compound & space group & functional & result \\
\hline
tetragonal LaYAs & No. 139 & r2SCAN+rVV10 & spontaneous magnetization 0.073 T; spin polarisation at the Fermi level -2 % \\
monoclinic C$_{14}$H$_{14}$O$_3$ & No. 4 & HSE06 & theoretical direct gap E$_g$^dir 3.90 eV; theoretical band-gap energy (incl. SOC) 3.81 eV \\
CuMoC2O4NH5 & P-1 & r²SCAN & elastic constant C$_{45}$ -1.7 GPa; elastic constant C$_{46}$ -2.8 GPa; elastic constant C$_{56}$ 0.3 GPa \\
orthorhombic Ti$_3$Cu$_4$Sn$_4$ & No. 71 & r²SCAN & 3d-projected local density of states at the Fermi level per eV per titanium atom 1.03; 3d-projected local density of states at the Fermi level per eV per copper atom 0.054; 5s-projected local density of states at the Fermi level per eV per tin atom 0.010; 5p-projected local density of states at the Fermi level per eV per tin atom 0.12 \\
rhombohedral PtCuAu$_2$ & No. 160 & r²SCAN & ħω_p (intraband, unscreened) 7.19 eV; minimum unscreened ħω_p over polarizations 6.26 eV; plasmonic FOM (−Re ε/Im ε) at 633 nm 0.75; solar absorptance α$_s$ (opaque) 28 %; luminous transmittance of a 10 nm thick film 30 %; hyperbolic bandwidth 0.00 eV \\
cubic ScMgRhCu & No. 216 & r²SCAN & g(E$_F$) 0.66 per eV per atom \\
Rh2HfSn & I4/mmm & r²SCAN & interband ε$_2$ averaged over 800–2500 nm 17 \\
C8H6AgF6N4P & Fdd2 & r2SCAN+rVV10 & hole effective mass along the a axis 3.7 m₀; hole eff. mass (c direction) 7.2 m₀; hole eff. mass (b direction) 21 m₀ \\
monoclinic MgNiIr$_2$ & No. 8 & r²SCAN & real dielectric function ε$_1$(633 nm) -7.2; ε$_2$ at 633 nm 30 \\
LaMg2Ge & P4/mmm & r²SCAN & real dielectric function ε$_1$(633 nm) -8.8; ε$_2$ at 633 nm 24 \\
monoclinic NaCuCl$_4$ & No. 14 & r2SCAN with spin–orbit coupling & valence-band spin splitting Δ$_v$ 0.00 meV; valence-band spin-splitting coefficient α 0.00 eV Å; energy separation of the spin-split conduction bands 0.00 meV; spin-splitting coefficient α$_{CB}$ 0.00 eV Å \\
monoclinic GaPO$_4$ & No. 4 & r²SCAN & K$_0$ 23 GPa \\